Task: estimate the DFT (PBEsol) result for Y₂Se₃ (R3̄c, rhombohedral).
Answer: computed bandgap 1.85 eV

Q: What does rev-vdW-DF2 give for 1T-NbS₂ (P3̄m1, trigonal)?
A: The computed bandgap is 0.00 eV.
Experimentally, NbS2 (phase not stated) has a band gap of 0 eV (a metal, no gap).

Q: What does PBE0 give for Ga₂InAl₅Te₂Se₆ (Pm, monoclinic)?
A: The computed bandgap is 1.86 eV.

Task: estimate the optB88-vdW result for the (100) surface of In3AsSb2 (C2/m) (9.1 Å film).
Answer: computed bandgap 0.00 eV

Q: What does HSE06 hybrid DFT give for Ta₃SiGe₄ (P4̄3m, cubic)?
A: The computed bandgap is 0.00 eV.

Task: estimate the HSE06 hybrid DFT result for HgFr₂F₂Cl₂ (I4/mmm, tetragonal).
Answer: computed bandgap 3.72 eV

Task: estimate the DFT (PBEsol) result for Rh₃RuHf₄ (I4/mmm, tetragonal).
Answer: computed bandgap 0.00 eV

Task: estimate the HSE06 hybrid DFT result for GaCdCuS₃ (010) (Cm, monoclinic) (7.7 Å thick).
Answer: computed bandgap 2.43 eV

Task: estimate the r2SCAN meta-GGA result for Al₈Mo₂W (100) (C2/m, monoclinic) (4.5 Å thick).
Answer: computed bandgap 0.00 eV

Task: estimate the DFT (PBEsol) result for Li3AcAs2 (C2/m).
Answer: computed bandgap 0.52 eV

Task: estimate the HSE06 hybrid DFT result for MoFr₂OCl₅ (100) (I4mm, tetragonal) (7.3 Å thick).
Answer: computed bandgap 2.86 eV

Q: What does DFT-LDA give for ordered Cd₀.₅Zn₀.₅Te (P3m1, trigonal)?
A: The computed bandgap is 0.82 eV.

Task: estimate the DFT-LDA result for a sheet of PbSnTe2 (Amm2) (1 layer).
Answer: computed bandgap 0.86 eV

Task: estimate the PBEsol+DMFT result for a free-standing 2D crystal of PdBr₃ (C2/m, monoclinic) (layer count 1).
Answer: computed bandgap 0.00 eV

Q: What does HSEsol give for the (001) surface of GaO (P41212) (9.0 Å film)?
A: The computed bandgap is 0.00 eV.

Q: What does N12-SX give for TaGaSrO₅ (110) (C2/c, monoclinic) (10.4 Å thick)?
A: The computed bandgap is 5.44 eV.